Simulation summary

| Formula | Case | Functional | Minimum N-Hf distance between adsorbate N and surface Hf [angstrom] | Minimum Si-O distance between adsorbate Si and surface O [angstrom] | Largest change in Si-N bond length on adsorption [angstrom] | Largest change in C-N bond length on adsorption [angstrom] |
|---|---|---|---|---|---|---|
| SiH2(NMe2)2 adsorbed on bare monoclinic HfO2(-111) | molecular adsorbate, areal density 0.76 nm⁻² | r2SCAN+rVV10 | 2.26 | 1.76 | 0.219 | 0.034 |